We ran ωB97X-D3(BJ) on gaseous SiMeCl2⁻ (singlet, anion of: dichloro(methyl)silicon) and found that its Si Hirshfeld charge is -0.08 e, its q_Hirshfeld(CH₃) is -0.25 e and its partial charge per Cl atom (Hirshfeld) is -0.33 e.

When an O atom (bonded to 3 In; 3.02 Å from the defect) at an O vacancy holding one H (charge +1; as H on metal; the missing O was bonded to 3 In and 1 Zn; nearest metals Zn at 1.9 Å, In at 2.1 Å, In at 2.2 Å, In at 2.4 Å and In at 3.6 Å) in amorphous oxide with a metal composition of In:Ga:Zn = 4:1:1 is calculated with r2SCAN (remark: such values missed their lab check; a learned potential made the glass), the ¹⁷O NMR quadrupolar coupling parameter C_Q is 2.11 MHz and the η (EFG) is 0.88.

We ran HSE06 on r²SCAN+rVV10 geometries on t-phase (P42/nmc) HfO2 with Y and Gd dopants on 3.12% and 3.12% of the cation sites and compensating vacancies on 1.56% of the O sublattice (fully relaxed Hf30YGdO63 supercell, one special quasi-random structure) (remark: not checked against measurements; 4f levels left out) and found that its highest occupied level relative to that of the polar Pca2_1 phase, aligned at the anions is -0.10 eV and its ΔE_CBM vs polar Pca21 phase (anion alignment) is 1.1 eV.

We ran rev-vdW-DF2 on CHCHO on Ni(111) (remark: this method missed its lab check) and found that its formation energy E_f with respect to gaseous CH4, H2O and H2 is 2.38 eV.

We ran RPBE ΔSCF on r²SCAN+rVV10 geometries on a C atom (in C2H5; bonded to 2 H and C, and to Si of the surface) of reacted AlEt3 (split into C4H10Al (on Ni) and C2H5 (on Si)) on bare NiSi(010), in the setting Pnma, whose b is the shortest axis (coverage 0.89 per nm²) (remark: not checked against measurements; the thin slab distorts; the surface is metastable, as it has a lower form; other products may be lower) and found that its core-level C 1s binding-energy shift (relative to C bonded to 2 H, C and Al in gaseous AlEt3, after adding the adsorbate-free surface's work function) is -0.95 eV.

When gold cluster containing 4 atoms, supported on copper(111) (unreacted with the surface) is calculated with RPBE (remark: the same calculation in r2SCAN+rVV10 missed its lab check; a larger cell may hold a lower, longer shape), the energy of the heaped or upright form less the flat-lying form is 0.44 eV.

We ran PBEsol on the band of the Ge-H stretch of GeH bonded to Ge and two Si (one mode per cell) at the reacting site after the step H2O(g) → OH* + H* (at the two atoms of one dimer (bare Ge and bare Ge)) on otherwise H-terminated Si(001)-2×1 (cell covering 2.4 square nanometres) (remark: not checked against measurements; the product may have lower forms) and found that its absolute IR intensity A per cell (E-field perpendicular to the surface) is 21 km/mol.

When gaseous BCl2(NEt2) (name: dichloro(diethylamino)borane) is calculated with ωB97M-V//ωB97X-D3(BJ) (remark: the ion is at best metastable), the B 2p character of the excess-electron orbital in the relaxed anion is 38 %, the B 2s character of the excess-electron orbital in the relaxed anion is 17 %, the Cl 3p character of the excess-electron orbital in the relaxed anion is 14 %, the N 2p character of the excess-electron orbital in the relaxed anion is 11 %, the excess-electron MO fraction outside the free atoms' occupied AO shells (optimized anion) is 14 % and the RMS radius of the excess-electron orbital in the relaxed anion is 2.2 Å.

We ran rev-vdW-DF2 on a 3-atom Ru cluster on α-cristobalite SiO2(101) with 4.9 F per nm² (lowest form found, unreacted with the surface) (remark: the same calculation in r2SCAN+rVV10 missed its lab check; rests on an intact structure that is metastable against reacting with the surface) and found that its formation energy per atom with respect to bulk metal is 4.14 eV and its binding energy per atom relative to free atoms (positive = bound) is 3.02 eV.

We ran CCSD(T)//PBE0-D3(BJ) on the gas-phase reaction Zn(OiPr)2 + H2O → Zn(OH)(OiPr) + iPrOH (remark: not checked against measurements) and found that its enthalpy of reaction at 298 K is 7.7 kJ mol⁻¹.

When Al(C2H5)2* + IrF6* -> Al(C2H5)2F* + IrF5* on Al/Ir-terminated IrAl (110) is calculated with rev-vdW-DF2 (remark: this method missed its lab check; the surface itself rearranges), the E_a relative to separately adsorbed reactants is 0.23 eV.

We ran r²SCAN+rVV10 on the reaction HCl(g) → Cl(surface) + 1/2 H2(g) on clean Ag(100) surface after uptake of 9.0 Cl atoms/nm² (simulation cell with a 1.33 nm² cross-section parallel to the surface) (remark: this method missed its lab check; a rebuilt layer, which a real surface needn't reach) and found that its mean energy change of the reaction on going from zero to this coverage is -0.80 eV.